formula & theory & remark & result \\
\hline
amorphous Hf$_{0.8}$Ti$_{0.2}$O$_{2}$/GaN interface & r2SCAN with hybrid band edges & a learned potential made the glass; this method failed a lab check: barrier for electrons & barrier height for electrons going from GaN to Hf$_{0.8}$Ti$_{0.2}$O$_{2}$ 1.257 eV \\
TaN on In2AsP(001) & r2SCAN with HSE06 band edges & this method failed a lab check: a barrier's change between two contacts on one III–V crystal; this method failed a lab check: a barrier's change between two nitrides or other such compounds on Si or Ge & n-type SBH 0.06 eV; p-type SBH 0.69 eV \\
amorphous HfO$_{2}$–Mo$_{3}$Ca interface & r2SCAN with HSE06 band edges & a learned potential made the glass; doubtful & p-type SBH 4.619 eV \\
CaSi on Si(001), with segregated Te & r2SCAN with HSE06 band edges & this method failed its lab check & n-type SBH 0.31 eV; p-type SBH 0.81 eV \\
amorphous HfO$_{2}$–Ba$_{3}$Tl interface & r²SCAN & a learned potential made the glass; this method failed a lab check: effective work function on HfO₂ & effective gate work function φ$_{m}$,eff 3.298 eV \\
F-43m InP(111)B deposited on F-43m AlSb(111)A, lattice match 4 & r2SCAN+rVV10 & - & interfacial work of separation 2.00 J/m2; shortest interfacial contact distance 2.37 angstrom; interface dipole energy 0.14 eV \\
I4/mmm Ba$_{2}$ZrS$_{4}$(001) deposited on P-43m Cu$_{3}$TaSe$_{4}$(100) & r2SCAN+rVV10 & - & shortest interfacial contact distance 2.16 angstrom \\
I4/mmm Tb2O2Te(103) on F-43m SiGe(110) & r2SCAN+rVV10 & - & interfacial work of separation 1.17 J/m2; shortest interfacial contact distance 1.77 angstrom; interface dipole potential -1.61 eV \\